DFT results

With PBEsol, we obtain for the Si impurity on the (0001) surface of hexagonal Ru (elemental ruthenium) (space group #194) ((011̄9) vicinal slab, no reconstruction, alternating A/B steps, avg. terrace width 10.5 Å, step type: B (close-packed, triangular microfacet), 1 Si per 8.1 Å of step, site: step-edge Ru (substitutional)) (remark: converged only to about 0.04 eV) a work function minus that of the bare surface of 0.01 eV. With PBEsol, we obtain for the Al impurity on the (111) surface of cubic Cu (copper) (space group #225) (substitutional Al on a first-layer Cu site at the terrace center, unreconstructed (557) with {100}-microfaceted (A) steps, terrace width 12.4 Å, Al spacing 7.6 Å parallel to the step) (remark: converged only to about 0.04 eV) a work function minus that of the bare surface of 0.02 eV.